PBE+D3(BJ) run on Bi5SbSeTe8 (space group Cm) finished: heat of formation = -0.23 eV per atom